Computed values

With ωB97M-V//ωB97X-D3(BJ), we obtain for the gas-phase dissociation RhCp(C2Me2)(CO)⁻ (rearranged) → RhCp(C2Me2)⁻ + CO (C2Me2: 2-butyne) (remark: not checked against measurements; far from the other functionals) a 0 K dissociation energy of 0.53 eV.

With ωB97M-V//ωB97X-D3(BJ), we obtain for the cleavage of an isolated Mo(O2CH)⁻ ion into Mo⁻ and neutral O2CH (remark: not checked against measurements; a ground state's spin is unsure) a 0 K dissociation energy of 4.16 eV.

With ωB97M-V//ωB97X-D3(BJ), we obtain for the gas-phase dissociation SiMe3(CH2tBu)⁺ → SiMe2(CH2tBu) + CH3⁺ (remark: not checked against measurements) a 0 K dissociation energy of 5.01 eV.

Calculations on the gas-phase reaction MnO2⁻ → MnO + O⁻ with ωB97M-V//ωB97X-D3(BJ) (remark: not checked against measurements; unsure, as CCSD(T) disagrees) yield a 0 K dissociation energy of 4.93 eV.

Calculations on the gas-phase reaction SeHBr⁻ → SeH + Br⁻ with ωB97M-V//ωB97X-D3(BJ) (remark: not checked against measurements) yield a 0 K dissociation energy of 0.59 eV.

Calculations on the gas-phase Cl-loss channel [AlCl2Br]⁺ → [AlClBr]⁺ + Cl with ωB97M-V//ωB97X-D3(BJ) (remark: not checked against measurements) yield a 0 K dissociation energy of 1.73 eV.

With ωB97M-V//ωB97X-D3(BJ), we obtain for the gas-phase dissociation GaMe2(NHMe)⁺ → GaMe2 + NHMe⁺ (rearranged) (remark: not checked against measurements) a 0 K dissociation energy of 1.72 eV.

Calculations on F-atom loss from the weakly bound gas-phase complex ZrF4(OH2)⁻ to give ZrF3(OH2)⁻ with ωB97M-V//ωB97X-D3(BJ) (remark: not checked against measurements) yield a 0 K dissociation energy of 6.35 eV.

Calculations on the gas-phase dissociation GeBr2⁺ → GeBr + Br⁺ with ωB97M-V//ωB97X-D3(BJ) (remark: not checked against measurements) yield a 0 K dissociation energy of 5.41 eV.

With ωB97M-V//ωB97X-D3(BJ), we obtain for the gas-phase dissociation BMe2(OAc)⁻ → BMe2⁻ + OAc (remark: not checked against measurements; the ion is at best metastable; a dipole-bound anion wouldn't show in this basis) a 0 K dissociation energy of 5.41 eV.

Calculations on the gas-phase dissociation PCl2(NEt2)⁺ → PCl(NEt2)⁺ + Cl with ωB97M-V//ωB97X-D3(BJ) (remark: not checked against measurements; the ion is at best metastable) yield a 0 K dissociation energy of 1.49 eV.

With ωB97M-V//ωB97X-D3(BJ), we obtain for the gas-phase dissociation Ru(allyl)I⁺ → Ru(allyl)⁺ + I (remark: not checked against measurements; a ground state's spin is unsure) a 0 K dissociation energy of 1.54 eV.

With ωB97M-V//ωB97X-D3(BJ), we obtain for the reaction ZrOBr2⁺(g) → ZrOBr(g) + Br⁺(g) (remark: not checked against measurements) a 0 K dissociation energy of 6.01 eV.

With ωB97M-V//ωB97X-D3(BJ), we obtain for the gas-phase fragmentation [SiHClI2]⁺ (rearranged structure) → [SiHI2]⁺ + Cl (remark: not checked against measurements) a 0 K dissociation energy of 2.49 eV.

Calculations on the gas-phase dissociation MoCpMe2⁻ → MoCpMe + CH3⁻ with ωB97M-V//ωB97X-D3(BJ) (remark: not checked against measurements; a ground state's spin is unsure) yield a 0 K dissociation energy of 3.18 eV.

Calculations on the gas-phase reaction SeOCl⁻ → SeO + Cl⁻ with ωB97M-V//ωB97X-D3(BJ) (remark: not checked against measurements; a ground state's spin is unsure) yield a 0 K dissociation energy of 0.83 eV.

Calculations on the gas-phase dissociation AlBr3(py)⁻ → AlBr3⁻ + pyridine (py: pyridine) with ωB97M-V//ωB97X-D3(BJ) (remark: not checked against measurements) yield a 0 K dissociation energy of 1.72 eV.

Calculations on the breakup of free Rh(C2H4)(CO)⁺ into the CO⁺ fragment ion and its neutral partner Rh(C2H4) with ωB97M-V//ωB97X-D3(BJ) (remark: not checked against measurements; a ground state's spin is unsure) yield a 0 K dissociation energy of 8.50 eV.

Calculations on the gas-phase Br-loss channel [SnBr4]⁺ → [SnBr3]⁺ + Br with ωB97M-V//ωB97X-D3(BJ) (remark: not checked against measurements) yield a 0 K dissociation energy of 0.87 eV.

With ωB97M-V//ωB97X-D3(BJ), we obtain for the gas-phase dissociation HNsBu2⁺ → CH3CHNHCH(CH3)CH2CH3 + C2H5⁺ (parent molecule: di-sec-butylamine) (remark: not checked against measurements) a 0 K dissociation energy of 3.71 eV.

Calculations on anion dissociation (ZrCl4(PH3)⁻ → ZrCl3(PH3)⁻ + Cl, gas phase) with ωB97M-V//ωB97X-D3(BJ) (remark: not checked against measurements) yield a 0 K dissociation energy of 4.87 eV.

Calculations on the reaction OF⁻(g) → O(g) + F⁻(g) with ωB97M-V//ωB97X-D3(BJ) (remark: not checked against measurements) yield a 0 K dissociation energy of 1.14 eV.

Calculations on the gas-phase reaction SiHClI⁻ → SiClI + H⁻ with ωB97M-V//ωB97X-D3(BJ) (remark: not checked against measurements) yield a 0 K dissociation energy of 3.85 eV.

With ωB97M-V//ωB97X-D3(BJ), we obtain for the gas-phase dissociation FeCpEt(CO)⁻ (rearranged) → FeEt(CO) + Cp⁻ (remark: not checked against measurements; the double hybrid and the other functionals disagree) a 0 K dissociation energy of 2.32 eV.